Simulation summary

ethylenediamine-assisted reaction Si(OSiH3)2F-OSiH3 + H2O (aq, Si-O cleavage, SiO2 cluster model), associative pathway, 3 additional explicit waters, etchant concentration 1 mol/L | LC-ωPBE-D3(BJ)/SMD//B3LYP-D4 (remark: this method missed its lab check) | Δ‡G at 25 °C (greatest increase from the reactants or any preceding local minimum) 42.6 kJ/mol | lg(k/s⁻¹) per bond from Eyring theory at 25 °C and c(etchant) = 1 mol/L 5.3
o-HfO2:Si (Pca2₁, 6.25% of cations) with the dopants filling successive neighbouring cation planes stacked along [010], Hf30Si2O64 supercell, zero stress | r2SCAN+rVV10 (remark: not checked against measurements) | unit-cell parameter a 5.253 Å | unit-cell dimension along the b axis 4.994 Å | c-axis lattice constant 5.026 Å
bare W(110), MoCl5 adsorbed on a full inhibitor layer of 1,3-diisopropylimidazol-2-ylidene (bound by IiPr → C9H15N2* + ½ H2; 1.3 per nm²), 1.48 nm² cell | r2SCAN+rVV10 (remark: not checked against measurements; the inhibitors move aside, over an unknown barrier) | molecular adsorption energy, E(surface + molecule) − E(surface) − E(molecule) -6.12 eV
bare Ir(111), N atom (bonded to 2 C and Zr; one of 2 alike) of intact adsorbed Zr(NMe2)4, coverage 0.98 per nm² | RPBE ΔSCF on r2SCAN+rVV10 geometries (remark: its lab check passed, but had no case like this) | Fermi-referenced N 1s XPS binding energy calibrated to a single measured peak 397.41 eV
the gas-phase dissociation NiCpH → NiCp + H | CCSD(T)//ωB97X-D3(BJ) (remark: not checked against measurements) | bond dissociation energy D_0 2.76 eV
bare Ru(0001), C atom (in CO; bonded to O, and to Ru of the surface; one of 2 alike) of the adsorbed product of the step Co(C5H5)(CO)* → Co(C5H5)* + CO* (earlier: CoCp(CO)2 dissociates at its bond to CO), coverage 0.99 per nm² | PBEsol ΔSCF on r2SCAN+rVV10 geometries (remark: not checked against measurements; not fully relaxed in its magnetic state; may be in another magnetic state; the product may have lower forms) | C 1s core-level shift relative to C bonded to O and Co in gas-phase CoCp(CO)2, after adding the work function of the adsorbate-free surface -2.02 eV
amorphous Ga-Zn oxide (Ga:Zn = 2:1), O atom (of a hydroxyl; neighbours Zn at 1.94 Å (which has 4 O), Zn at 2.03 Å (3 O), Zn at 2.10 Å (4 O); H at 0.984 Å; 0.98 Å from the defect) at interstitial H (charge -1; as a hydroxyl; nearest metals Zn at 2.6 Å, Zn at 2.6 Å, Zn at 2.6 Å, Zn at 2.7 Å and Zn at 2.7 Å) | r2SCAN ΔSCF (remark: a learned potential made the glass; metals trap two of the electrons, and in HSE06 such forms are almost never as stable as charge +1; includes a lasting rearrangement of the glass; without the cell's charged background, about 0.2 eV higher per unit of positive charge) | O 1s core-level binding energy shift relative to the O average in the defect-free film 0.54 eV
gas-phase reaction NiCp(allyl) → Ni(allyl) + Cp | a collision-limit estimate on PBE0-D3(BJ) (remark: not checked against measurements) | upper-bound log10 k(p→∞) at 200 °C, with k in s⁻¹ -19.9 | upper-bound log10 k(p→∞) at 300 °C, with k in s⁻¹ -12.8 | upper-bound log10 k(p→∞) at 400 °C, with k in s⁻¹ -7.9